Calculated properties

harmonic transition-state theory on RPBE//rev-vdW-DF2 run on *BH2F → *BHF + *H over Rh(100) (remark: no saddle, as the path falls straight to the products; further bonds break past the saddle) finished: log10(k_f/s⁻¹) at 200 °C = 12.1, log10(k_f/s⁻¹) at 300 °C = 12.1, log10(k_f/s⁻¹) at 400 °C = 12.1, base-10 logarithm of the per-site reverse rate constant in s⁻¹ at 300 °C and unit coverages = 4.8, log10 of the reactive sticking probability at 300 °C = -1.9
harmonic transition-state theory on r2SCAN+rVV10//rev-vdW-DF2 run on reaction Ir(C2H4)2(acac)* + O* → Ir(C2H4)2* + CH3C(O)2CHC(CH3)O* on Ir(211) precovered with 7.7 O per nm², 1.82 nm² cell, acac: acetylacetonate (remark: the same calculation in rev-vdW-DF2 missed its lab check on clean surfaces' barriers; the barrier may be too high, as the path starts above the reactants' lowest state; the path may rise further; only an estimate, as no saddle converged; may be too fast, as any rise to the separated fragments isn't counted) finished: log10 of the forward rate coefficient in s⁻¹ per surface site at 200 °C, for unit coverages of the reactants = -13.0, log10 of the forward rate coefficient in s⁻¹ per surface site at 300 °C, for unit coverages of the reactants = -8.8, log10 of the forward rate coefficient in s⁻¹ per surface site at 400 °C, for unit coverages of the reactants = -5.8
harmonic transition-state theory on rev-vdW-DF2 run on the reaction Ru(CH2CHCHCH2)(PhEt)* → Ru(PhEt)* + CH2CHCHCH2* on Ru(10-15) precovered with 11.8 H per nm², 1.69 nm² cell, PhEt: ethylbenzene (remark: this method missed its lab check on clean surfaces' barriers; an adsorbate's ring lies on the surface, and has nearly left its metal; may be too fast, as any rise to the separated fragments isn't counted) finished: log10(k_f/s⁻¹) at 200 °C = 8.1, log10(k_f/s⁻¹) at 300 °C = 9.0, log10(k_f/s⁻¹) at 400 °C = 9.6
harmonic transition-state theory on optB88-vdW//rev-vdW-DF2 run on reaction MoH2(EtCp)2* → MoH(EtCp)2* + H* on Mo(110) (remark: the same calculation in rev-vdW-DF2 missed its lab check on barriers; an adsorbate's ring lies on the surface, and has nearly left its metal; it probably has a faster way to split) finished: log10(k_f/s⁻¹) at 200 °C = 12.0, log10(k_f/s⁻¹) at 300 °C = 12.2, log10(k_f/s⁻¹) at 400 °C = 12.4, base-10 logarithm of the per-site reverse rate constant in s⁻¹ at 300 °C and unit coverages = 10.1
harmonic transition-state theory on rev-vdW-DF2 run on surface reaction RuF5* → RuF4* + F* on aluminum-terminated RuAl(100) precovered with 5.6 CH3/nm², 1.07 nm² cell (remark: this method missed its lab check on clean surfaces' barriers; the layer rearranges into a higher form than its reference, and a lower one may exist) finished: log10(k_f/s⁻¹) at 200 °C = 7.4, log10(k_f/s⁻¹) at 300 °C = 8.4, log10(k_f/s⁻¹) at 400 °C = 9.2, base-10 logarithm of the per-site reverse rate constant in s⁻¹ at 300 °C and unit coverages = -6.0
harmonic transition-state theory on optB88-vdW//rev-vdW-DF2 run on reaction Zr(CH3)2Cp2* → Zr(CH2)(CH3)Cp2* + H* on Al-terminated D023-ZrAl3(110) (remark: the same calculation in rev-vdW-DF2 missed its lab check on barriers; the barrier may be too low, as DFT didn't follow the whole path) finished: log10(k_f/s⁻¹) at 200 °C = 4.2, log10(k_f/s⁻¹) at 300 °C = 5.8, log10(k_f/s⁻¹) at 400 °C = 6.8, base-10 logarithm of the per-site reverse rate constant in s⁻¹ at 300 °C and unit coverages = -1.0, log10 of the reactive sticking probability at 300 °C = -5.7
harmonic transition-state theory on RPBE//rev-vdW-DF2 run on dissociation of adsorbed CH3NH into CH2NH* and H* on Al-terminated Ni2Al3(10-11) (remark: the barrier may be too low, as DFT didn't follow the whole path) finished: log10(k_f/s⁻¹) at 200 °C = -0.4, log10(k_f/s⁻¹) at 300 °C = 1.9, log10(k_f/s⁻¹) at 400 °C = 3.6, base-10 logarithm of the per-site reverse rate constant in s⁻¹ at 300 °C and unit coverages = 2.4